First-principles data

triclinic TlS2VO8 [P-1, no. 2] by PBE+U => a-axis length 4.981 Å, b lattice parameter 4.988 Å, c 8.399 Å
PdNiSi [P-62m], -1% biaxial strain in the (11-20) plane by DFT (PBE) => a-axis length 6.128 Å, c 3.467 Å, calculated density 8.447 g/cm^3, average distance from each atom to its closest neighbor 2.370 Å, shortest center-to-vertex distance in the Si coordination polyhedron 2.320 Å, longest Si–neighbour distance in the first coordination sphere 2.578 Å
Sb3GaSe4Te2, sheet by DFT (PBE) => a-axis length 4.123 Å, b lattice parameter 6.667 Å, average distance from each atom to its closest neighbor 2.679 Å, z_max − z_min of the atomic positions 8.094 Å, shortest center-to-vertex distance in the Ga coordination polyhedron 2.426 Å, longest Ga–neighbour distance in the first coordination sphere 3.718 Å
6H-SiC [P63mc, no. 186], biaxially strained by +1% in the (0001) plane by DFT (PBE) => a-axis length 3.126 Å, c 15.16 Å, calculated density 3.115 g/cm^3, average distance from each atom to its closest neighbor 1.902 Å, shortest center-to-vertex distance in the Si coordination polyhedron 1.900 Å, longest Si–neighbour distance in the first coordination sphere 1.911 Å [lab value: unstrained SiC (6H, P63mc): a = 3.073, c = 15.079 Å, density 3.211 g/cm³ (theoretical full density)]
monoclinic HfSe2 [P21/c, no. 14], biaxially strained by +1% in the (100) plane by DFT (PBE) => a-axis length 6.383 Å, b lattice parameter 6.761 Å, c 6.763 Å, calculated density 7.751 g/cm^3, average distance from each atom to its closest neighbor 2.682 Å, shortest center-to-vertex distance in the Hf coordination polyhedron 2.633 Å [lab value: unstrained HfSe2 (P-3m1): density 7.46 g/cm³]
Ba2LiScO4 [P4/mmm], +1% biaxial strain in the (001) plane by DFT (PBEsol) => a-axis length 4.150 Å, c 7.965 Å, calculated density 4.728 g/cm^3, average distance from each atom to its closest neighbor 2.129 Å, shortest center-to-vertex distance in the O coordination polyhedron 1.770 Å, longest O–neighbour distance in the first coordination sphere 2.075 Å
tetragonal ordered Hf0.75Zr0.25O2 [P-42m, no. 111], +1% uniaxial strain parallel to [001] by DFT (PBE) => a-axis length 5.083 Å, c 5.294 Å, calculated density 9.163 g/cm^3, average distance from each atom to its closest neighbor 2.059 Å, shortest center-to-vertex distance in the O coordination polyhedron 2.053 Å, longest O–neighbour distance in the first coordination sphere 2.080 Å
hexagonal AgAl3 [P-6m2, no. 187] by DFT (PBE) => a-axis length 2.900 Å, c 9.252 Å, calculated density 4.654 g/cm^3, average distance from each atom to its closest neighbor 2.843 Å
rhombohedral ordered Si0.5Ge0.5 [R-3m, no. 166], biaxially strained by -1% in the (0001) plane by DFT (PBE) => a-axis length 3.927 Å, c 19.53 Å, calculated density 3.847 g/cm^3, average distance from each atom to its closest neighbor 2.410 Å, shortest center-to-vertex distance in the Si coordination polyhedron 2.391 Å, longest Si–neighbour distance in the first coordination sphere 2.429 Å
tetragonal Ba3TiO5 [I4/mcm, no. 140], biaxially strained by -1% in the (110) plane by DFT (PBE) => a-axis length 7.422 Å, c 11.86 Å, calculated density 5.490 g/cm^3, average distance from each atom to its closest neighbor 2.234 Å, shortest center-to-vertex distance in the O coordination polyhedron 1.822 Å, longest O–neighbour distance in the first coordination sphere 2.965 Å
tetragonal MoGeSi [I4mm, no. 107] by DFT (PBEsol) => a-axis length 3.246 Å, c 8.013 Å, calculated density 7.737 g/cm^3, average distance from each atom to its closest neighbor 2.619 Å, shortest center-to-vertex distance in the Si coordination polyhedron 2.617 Å, longest Si–neighbour distance in the first coordination sphere 2.737 Å
TaBi2SbO10 [P4mm], at 3 GPa by DFT (PBEsol) => a-axis length 5.433 Å, c 9.390 Å, calculated density 5.276 g/cm^3, average distance from each atom to its closest neighbor 1.937 Å, shortest center-to-vertex distance in the O coordination polyhedron 1.804 Å, longest O–neighbour distance in the first coordination sphere 2.001 Å